Within r2SCAN+U, VTa$_2$Ba$_3$O$_9$(01-11) in P-3m1 (terminated by Ta$_2$VO$_6$ over Ba$_3$O$_3$, from the bulk band edges) (remark: The ionisation energy lies outside the usual range, so it may be wrong) is found to have a CBM depth below vacuum of 2.42 eV.
Samarium substituting for calcium in post-titanite CaGe$_2$O$_5$ was studied in r2SCAN with HSE06 band edges (remark: 4f levels left out), where its (0/+1) thermodynamic transition level above the valence band edge equals 4.83 eV and its (0/+1) thermodynamic transition level below the conduction band edge equals 0.04 eV.
Within HSE06, the (001) surface of NbIrS4 in Pmn21 (ending in 2 S over 2 S and Nb2Ir2, from the bulk band edges) is found to have a CBM depth below vacuum of 5.32 eV.
Within r2SCAN, Al$_2$La$_2$Ge(001) in Cmcm (terminated by Al2La2Ge over Al2La2Ge) is found to have an average surface stress (f$_{xx}$ + f$_{yy}$)/2 (positive in tension) of 1.2 N/m.